Calculated properties

| compound | space group | system | theory | remark | result |
|---|---|---|---|---|---|
| gallium monoarsenide | F$\bar{4}$3m | Ni_Ga at the Ga core of the vacancy-type Frank partial dislocation, partial with b = 1/3⟨111⟩ bounding a (111) stacking fault, ξ ∥ ⟨110⟩, lowest-energy core of those found, 1 defect per 16.0 Å of line length | HSE06 on r2SCAN geometries | the same calculation in r2SCAN missed its lab check in Si | defect–dislocation binding energy at midgap E$_{F}$, q = 0 at the core and q = -1 in the bulk, positive for attraction 0.57 eV; dislocation binding energy of the defect with charge 0, positive if attractive 1.14 eV; dislocation binding energy of the defect with charge -1, positive if attractive 0.43 eV |
| SiC | P63mc | Ge on Si's site at the C core of the basal 90° Shockley partial, 4H polytype, Burgers vector 1/3⟨1-100⟩, line along ⟨11-20⟩, glide plane (0001), core structure: glide set, with the single-period reconstruction, one defect per 12.3 Å of line | r2SCAN | this method missed its lab check in Si | dislocation binding energy of the defect with charge 0, positive if attractive 0.26 eV |
| gallium(III) antimonide | F$\bar{4}$3m | Cu substituting for Ga at the Ga core of a 30° Shockley partial, Burgers vector 1/6⟨112⟩, line along ⟨110⟩, glide plane (111), core structure: glide set, with its core atoms paired along the line, one defect per 17.3 Å of line | r2SCAN | this method missed its lab check in Si | segregation energy to the dislocation with E$_{F}$ at VBM + 0.09 eV, sign chosen so that positive means attraction 0.26 eV; segregation energy to the dislocation with E$_{F}$ at VBM + 0.36 eV, sign chosen so that positive means attraction -0.06 eV |
| elemental silicon | Fd$\bar{3}$m | gold replacing silicon at the Shockley partial of 90° character, Burgers vector 1/6⟨112⟩, line along ⟨110⟩, glide plane (111), core structure: glide set, with the single-period reconstruction, one defect per 15.4 Å of line | r2SCAN | this method missed its lab check | segregation energy to the dislocation with E$_{F}$ at VBM + 0.08 eV, sign chosen so that positive means attraction 1.46 eV; segregation energy to the dislocation with E$_{F}$ at VBM + 0.59 eV, sign chosen so that positive means attraction 1.60 eV |
| aluminium arsenide | F$\bar{4}$3m | interstitial copper at the 30° Shockley partial with an aluminum core, Burgers vector 1/6⟨112⟩, line along ⟨110⟩, glide plane (111), core structure: glide set, with its core atoms paired along the line, one defect per 16.1 Å of line | dielectric-dependent r2SCAN hybrid on r2SCAN geometries | the same calculation in r2SCAN missed its lab check in Si; includes the potential of a charged line, which depends on the cell | dislocation binding energy of the defect with charge +1, positive if attractive 0.50 eV |
| Al | Fm-3m | interstitial S at the 1/2⟨110⟩ edge dislocation, Burgers vector 1/2⟨110⟩, line along ⟨112⟩, glide plane (111), one defect per 9.8 Å of line | RPBE on PBEsol geometries | the same calculation in r2SCAN missed its lab check | E$_{b}$ to the dislocation, positive if attractive 1.72 eV |
| Ge | Fd-3m | interstitial Na at the 30° Shockley partial, Burgers vector 1/6⟨112⟩, line along ⟨110⟩, glide plane (111), core structure: glide set, with its core atoms paired along the line, one defect per 16.1 Å of line | HSE06 on r2SCAN geometries | the same calculation in r2SCAN missed its lab check in Si; an electronic state is unsure | dislocation binding energy of the defect with charge +1, positive if attractive 1.34 eV |
| gallium mononitride | P6$_{3}$mc | interstitial O at the threading mixed (a+c) dislocation, Burgers vector b = 1/3⟨11-23⟩, ξ ∥ [0001], glide plane (1$\bar{1}$00), most stable core structure found, defect spacing of 10.4 Å along the dislocation line | r2SCAN | this method missed its lab check in Si; the core shifts or is rebuilt, so it depends on the defects' spacing; may not be converged with the cell's size; the clean core glided as it trapped holes | segregation energy to the dislocation with E$_{F}$ at VBM + 0.5 eV, sign chosen so that positive means attraction 3.95 eV; segregation energy to the dislocation with E$_{F}$ at VBM + 1.99 eV, sign chosen so that positive means attraction 4.59 eV |
| cadmium(II) telluride | F$\bar{4}$3m | N substituting for Te at the Te core of a 30° Shockley partial, dislocation with b = 1/6⟨112⟩ and u = ⟨110⟩ on the (111) slip plane, lowest-energy core found, one defect per 18.5 Å of dislocation | HSE06 on r2SCAN geometries | the same calculation in r2SCAN missed its lab check in Si; includes the potential of a charged line, which depends on the cell | segregation energy to the dislocation with E$_{F}$ at VBM + 0.82 eV, sign chosen so that positive means attraction 0.56 eV; segregation energy to the dislocation with E$_{F}$ at VBM + 1.46 eV, sign chosen so that positive means attraction -0.11 eV |
| carbon | Fd$\bar{3}$m | silicon replacing carbon at the Shockley partial of 90° character, Burgers vector 1/6⟨112⟩, line along ⟨110⟩, glide plane (111), core structure: glide set, with the double-period reconstruction, one defect per 10.1 Å of line | dielectric-dependent r2SCAN hybrid on r2SCAN geometries | the same calculation in r2SCAN missed its lab check in Si | dislocation binding energy of the defect with charge 0, positive if attractive 2.67 eV |
| columbium | Im$\bar{3}$m | Hf_Nb at the 1/2⟨111⟩ screw dislocation, slip vector 1/2⟨111⟩, line sense along ⟨111⟩, one defect per 8.5 Å of dislocation length | r2SCAN on PBEsol geometries | this method missed its lab check in other metals | E$_{b}$ to the dislocation, positive if attractive 0.14 eV |
| aluminium antimonide | F$\bar{4}$3m | Sb_Al at the Sb core of the 90° Shockley partial dislocation, Burgers vector 1/6⟨112⟩, line along ⟨110⟩, glide plane (111), core structure: glide set, with the double-period reconstruction, one defect per 17.5 Å of line | HSE06 on r2SCAN geometries | the same calculation in r2SCAN missed its lab check in Si; includes the potential of a charged line, which depends on the cell | defect–dislocation binding energy at midgap E$_{F}$, q = -2 at the core and q = +1 in the bulk, positive for attraction 1.41 eV; dislocation binding energy of the defect with charge -2, positive if attractive 3.09 eV |
| indium monophosphide | F$\bar{4}$3m | Al substituting for In at the In core of a 90° Shockley partial, Burgers vector 1/6⟨112⟩, line along ⟨110⟩, glide plane (111), core structure: glide set, with the double-period reconstruction, one defect per 16.7 Å of line | r2SCAN | this method missed its lab check in Si | segregation energy to the dislocation with E$_{F}$ at VBM + 0.54 eV, sign chosen so that positive means attraction 0.18 eV; segregation energy to the dislocation with E$_{F}$ at VBM + 1.03 eV, sign chosen so that positive means attraction 0.16 eV |
| elemental tantalum | Im$\bar{3}$m | Zn substituting for Ta at a ⟨100⟩ edge dislocation, b = ⟨100⟩, ξ ∥ ⟨011⟩, (011) glide plane, defect repeated periodically every 9.3 Å along the line | r2SCAN on PBEsol geometries | this method missed its lab check | E$_{b}$ to the dislocation, positive if attractive 1.49 eV |
| zinc monoxide | P6$_{3}$mc | aluminum on the zinc sublattice at a threading screw dislocation with b = [0001], screw dislocation, b = [0001], line parallel to b, lowest-energy core configuration found, 1 defect per 10.4 Å of dislocation length | r2SCAN | this method missed its lab check in Si | segregation energy to the dislocation with E$_{F}$ at VBM + 0.1 eV, sign chosen so that positive means attraction 0.22 eV; segregation energy to the dislocation with E$_{F}$ at VBM + 1.17 eV, sign chosen so that positive means attraction 0.22 eV |
| aluminium nitride | P6$_{3}$mc | chromium on the aluminum sublattice at a threading screw dislocation with b = [0001], screw dislocation, b = [0001], line parallel to b, lowest-energy core configuration found, 1 defect per 10.0 Å of dislocation length | dielectric-dependent r2SCAN hybrid on r2SCAN geometries | the same calculation in r2SCAN missed its lab check in Si | defect–dislocation binding energy at midgap E$_{F}$, q = -1 at the core and q = 0 in the bulk, positive for attraction 2.22 eV |